{"compound": "cesium thallium oxide CsTlO2", "space_group": "R-3m", "system": "-2.25% biaxial strain parallel to (0001)", "method": "r2SCAN+D3(BJ)-ATM", "remark": "without LO-TO splitting", "top optical phonon [cm-1]": 435}
{"compound": "As1 Nb4 P3", "space_group": "Pmm2", "system": "(001)-plane biaxial strain: -4.5%, cell clamped out of plane", "method": "DFT (r2SCAN)", "remark": "without LO-TO splitting", "top optical phonon [cm-1]": 427}
{"compound": "L21 ZrCu2In", "system": "under 2 GPa pressure", "method": "PET-OMAD-S (machine-learned potential)", "remark": "without LO-TO splitting", "top optical phonon [cm-1]": 197}
{"compound": "tin tungsten molybdenum selenide Sn2WMoSe8", "space_group": "P3m1", "method": "rVV10", "remark": "without LO-TO splitting", "top optical phonon [cm-1]": 297}